Simulation summary

crystal & space group & system & method & result \\
\hline
rhombohedral Sc$_{3}$S$_{2}$ & R-3m, no. 166 & +6.75% [11-20]/[0001] shear strain & DFT (PBEsol) & average DOS within approximately ±0.2 eV of the Fermi level 0.938 states/eV per atom; energy relative to the unstrained structure 13.63 meV per atom; shear stress component 3.295 GPa \\
tetragonal TlGe$_{2}$Sb & I-42d, no. 122 & - & hybrid DFT (HSE06) & calculated bandgap energy 0.00 eV \\